Computed values

MgZnSe2 (space group P-4m2) by MS0 -> energy of mixing from ZnSe and MgSe in the F-43m structure 11.91 meV/atom